First-principles data

MgRuIn2 (Cmcm) by r²SCAN => wavelength (dip in reflectance) 510 nm, reflectance (dip in reflectance) 42 %
LaRuGa2 (Pnma) by r²SCAN => states at the Fermi level 0.21 per eV per atom
NiCo2MnTe6 (R3) by r²SCAN => states at Fermi level with spin-orbit coupling 0.40 per eV per atom
LiY(BH4)4 (P-42m) by r2SCAN+rVV10 => electrons per atom (filled shells, Y 4d) 1.6, band centre from the valence band top (filled shells, Y 4d) -2.16 eV, electrons per atom (filled shells, B 2p) 2.7, band centre from the valence band top (filled shells, B 2p) -1.13 eV, electrons per atom (filled shells, H 1s) 1.0, band centre from the valence band top (filled shells, H 1s) -2.29 eV